Computed values

PbTiO3/PbHfO3 heterojunction on a (001) PrScO3 substrate
functional: a dielectric-dependent hybrid + spin-orbit coupling
hole barrier from PbTiO3 into PbHfO3: 0.260 eV
theoretical Eg(PbTiO3): 2.304 eV
theoretical Eg(PbHfO3): 3.424 eV

MgS1−xTex (x = 0.5)/InAs1−xSbx (x = 0.0625) heterojunction on a (110) MgS0.5Te0.5 substrate
functional: HSE06 + spin-orbit coupling
hole barrier from MgS0.5Te0.5 into InAs0.9375Sb0.0625: -1.131 eV
theoretical Eg(MgS0.5Te0.5): 2.857 eV
theoretical Eg(InAs0.9375Sb0.0625): 0.225 eV

β-(AlxGa1−x)2O3 (x = 0.125)/β-AlxIn1−xGaO3 (x = 0.75) heterojunction on a (−201) β-Al0.75In0.25GaO3 substrate
functional: a dielectric-dependent hybrid + spin-orbit coupling
remark: this method failed a lab check: barrier for holes
hole barrier from β-Al0.25Ga1.75O3 into β-Al0.75In0.25GaO3: -0.087 eV

LaLuO3/La0.5Bi0.5ScO3 on BaSnO3(001)
functional: a dielectric-dependent hybrid + spin-orbit coupling
hole barrier from LaLuO3 into La0.5Bi0.5ScO3: -0.258 eV
theoretical Eg(LaLuO3): 6.608 eV
theoretical Eg(La0.5Bi0.5ScO3): 3.858 eV

PbZrxTi1−xO3 (x = 0.5)/Ba0.5Sr0.5Zr0.75Hf0.25O3 heterojunction on a (001) Ba0.5Sr0.5Zr0.75Hf0.25O3 substrate
functional: a dielectric-dependent hybrid + spin-orbit coupling
hole barrier from PbZr0.5Ti0.5O3 into Ba0.5Sr0.5Zr0.75Hf0.25O3: 1.288 eV
theoretical Eg(PbZr0.5Ti0.5O3): 3.070 eV
theoretical Eg(Ba0.5Sr0.5Zr0.75Hf0.25O3): 5.609 eV

BiGaO3/Ba0.5Ca0.5GeO3 on Ba0.5Ca0.5GeO3(001)
functional: a dielectric-dependent hybrid + spin-orbit coupling
hole barrier from BiGaO3 into Ba0.5Ca0.5GeO3: 1.085 eV
theoretical Eg(BiGaO3): 3.489 eV
theoretical Eg(Ba0.5Ca0.5GeO3): 2.394 eV

NaTaO3/AgTaxSb1−xO3 (x = 0.5) heterojunction on a (001) NaTaO3 substrate
functional: a dielectric-dependent hybrid + spin-orbit coupling
hole barrier from NaTaO3 into AgTa0.5Sb0.5O3: -0.758 eV
theoretical Eg(NaTaO3): 4.481 eV
theoretical Eg(AgTa0.5Sb0.5O3): 3.767 eV

LaGaxSc1−xO3 (x = 0.25)/SrSnO3 heterojunction on a (001) SrHf0.25Sn0.75O3 substrate
functional: a dielectric-dependent hybrid + spin-orbit coupling
hole barrier from LaGa0.25Sc0.75O3 into SrSnO3: 0.594 eV
theoretical Eg(LaGa0.25Sc0.75O3): 6.346 eV
theoretical Eg(SrSnO3): 4.243 eV

GaN/In0.0625Al0.5Ga0.4375N heterojunction on a (0001) GaN substrate
functional: HSE06 + spin-orbit coupling
remark: this method failed a lab check: barrier for holes
hole barrier from GaN into In0.0625Al0.5Ga0.4375N: 0.220 eV

Hg0.4375Mg0.5625S/Al0.1875Ga0.8125P0.5625Sb0.4375 on Hg0.4375Mg0.5625S(110)
functional: HSE06 + spin-orbit coupling
hole barrier from Hg0.4375Mg0.5625S into Al0.1875Ga0.8125P0.5625Sb0.4375: -1.642 eV
theoretical Eg(Hg0.4375Mg0.5625S): 2.231 eV

β-AlInxGa1−xO3 (x = 0.25)/β-(AlxGa1−x)2O3 (x = 0.25) heterojunction on a (−201) β-AlIn0.25Ga0.75O3 substrate
functional: a dielectric-dependent hybrid + spin-orbit coupling
remark: this method failed a lab check: barrier for holes
hole barrier from β-AlIn0.25Ga0.75O3 into β-Al0.5Ga1.5O3: -0.008 eV

BiScO3/LaxY1−xLuO3 (x = 0.5) heterojunction on a (001) BiScO3 substrate
functional: a dielectric-dependent hybrid + spin-orbit coupling
hole barrier from BiScO3 into La0.5Y0.5LuO3: 0.391 eV
theoretical Eg(BiScO3): 3.488 eV
theoretical Eg(La0.5Y0.5LuO3): 6.431 eV